| formula | symmetry | system | theory | remark | result |
|---|---|---|---|---|---|
| gas-phase reaction RhCp(C2Me2)(CO) → RhCp(CO) + butyne | - | C2Me2: 2-butyne, butyne: 2-butyne | a collision-limit estimate on ωB97M-V//PBE0-D3(BJ) | not checked against measurements; a ground state's spin is unsure | common logarithm of an upper bound on the high-pressure-limit rate constant in s⁻¹ at 200 °C -0.3; common logarithm of an upper bound on the high-pressure-limit rate constant in s⁻¹ at 300 °C 3.0; common logarithm of an upper bound on the high-pressure-limit rate constant in s⁻¹ at 400 °C 5.3 |
| N on O's site in amorphous In2O3 | - | at an O site originally bonded to In at 2.12 Å, In at 2.15 Å, In at 2.17 Å, In at 2.47 Å, Fermi level at the conduction band minimum, against ½N2 and ½O2 | hybrid DFT (HSE06) | a learned potential made the glass; not checked against measurements, and a related check on crystals missed; a single hole may be bound too weakly; one site in one model | energy required to form the defect in charge state 0 4.60 eV |
| B19 MoRh | #51 | - | LAK | not checked against measurements; the lattice has imaginary phonons at 295 K in one or more functionals | A_FS (sum of spin-up and spin-down) 48.8 Å⁻²; ⟨v_F⟩ 6.38 ×10⁵ m/s; Fermi-level DOS per atom 0.738 states/(eV atom) |
| second transition state in the aqueous oxidation of the Si-H bond of Si(SiH3)2(OH)-H (a cluster model of silicon) by peracetic acid | - | 3 further explicit waters, etchant at 1 mol/L, multistep oxidation; at this point: 2 H transfers | B3LYP-D4/C-PCM | - | length of the Si–H bond to the leaving group 1.485 angstrom; magnitude of the imaginary frequency ν‡ 380 cm^-1 |
| amorphous SiO2 with 4.1 OH per nm² | - | inhibitor layer of (dimethylamino)trimethylsilane (bound by SiMe3(NMe2) + H* → SiC3H9* + C2H7N), 1.45 nm² cell | optB88-vdW//r2SCAN+rVV10 | r2SCAN+rVV10 missed its lab check on layers' densities and losses; one patch of a glass that a learned potential made; the slab has a lower form | reaction energy per additional molecule on increasing the coverage from 0 to 0.7 nm⁻² -1.11 eV; reaction energy per additional molecule on increasing the coverage from 0.7 to 1.4 nm⁻² -1.17 eV; reaction energy per additional molecule on increasing the coverage from 1.4 to 2.1 nm⁻² -0.92 eV; reaction energy per additional molecule on increasing the coverage from 2.1 to 2.8 nm⁻² -0.72 eV; reaction energy per additional molecule on increasing the coverage from 2.8 to 3.4 nm⁻² -0.27 eV |
| benzotriazole adsorbed on bare Rh(111) | - | molecular adsorption, coverage 1.01 nm⁻² | r2SCAN+rVV10 | - | net atoms-in-molecules (Bader) charge on the adsorbate -0.61 e; work function shift upon adsorption -1.19 eV |
| Si DB (back bonds: 2 Ge, 1 Si) near the HfO2/SiO2/Si0.75Ge0.25(001) interface (Si0.75Ge0.25 pseudomorphic to Si) | - | in Si0.75Ge0.25, 0.6 Å from interface 4 (lower (001) face of Si0.75Ge0.25, against SiO2) | hybrid DFT (HSE06) | one site in one model; this method missed its lab check | isotropic part of the 29Si hyperfine tensor at the atom with the largest spin, charge state 0 -297.1 MHz |
| N penetration into Ir(111) | - | nitrogen coverage 1.7 nm⁻², from the most favorable site on the surface to the most favorable one at most 2.15 Å beneath it | rev-vdW-DF2 | - | overall electronic energy barrier (w/o ZPVE) 2.06 eV; ΔE_ZPE (transition state minus initial state) 0 eV; attempt frequency at 300 °C 5.9e+12 s⁻¹ |
| amorphous In-Ga-Zn oxide (In:Ga:Zn = 2:1:1) | - | In atom (with a share of the trapped electrons; neighbours O at 2.13, 2.24, 2.27 and 2.35 Å; nearest metal Zn at 2.73 Å; 3.96 Å from the defect) at interstitial H (charge -1; as a hydroxyl; nearest metals Ga at 2.4 Å, In at 2.7 Å, In at 2.9 Å, Zn at 2.9 Å and In at 3.1 Å) | LAK on r2SCAN geometries | such values missed their lab check, which had only other elements; a learned potential made the glass; the structure isn't a minimum in HSE06; it may ionize in a larger cell; metals trap two of the electrons, and in HSE06 such forms are almost never as stable as charge +1; includes a lasting rearrangement of the glass | ¹¹⁵In nuclear quadrupole coupling constant (C_Q) -280 MHz; η_Q 0.33 |
| Ru(0001), with a quarter layer of O in hcp hollows (2×2) | - | Si atom (in C3H7ClSi; bonded to C and Cl, and to O and Ru of the surface) of reacted Si(nPr)Cl3 (split into C3H7ClSi (on O and Ru) and 2 × Cl (on Ru)), coverage 0.99 per nm² | RPBE ΔSCF on r2SCAN+rVV10 geometries | not checked against measurements; other products may be lower | core-level Si 2p3/2 binding-energy shift (relative to Si bonded to C and 3 Cl in gaseous Si(nPr)Cl3, after adding the adsorbate-free surface's work function) -3.41 eV |
| gas-phase reaction Ga(NEt2)3 + NH3 → Ga(NH2)(NEt2)2 + HNEt2 | - | - | PBE0-D3(BJ) | not checked against measurements | reaction enthalpy at 298 K -4.8 kJ/mol; ΔS_rxn at 298 K and 1 bar 47 J/(mol K) |
| single gas-phase pair of neutral Be and V atoms | - | energy: CM frame, scattering: classical, potential: repulsive part, state: lowest found | scalar-relativistic r2SCAN | not checked against measurements | transport cross section at 100 eV 1.72 Å²; transport cross section at 300 eV 0.897 Å²; transport cross section at 1000 eV 0.362 Å²; transport cross section at 3000 eV 0.138 Å² |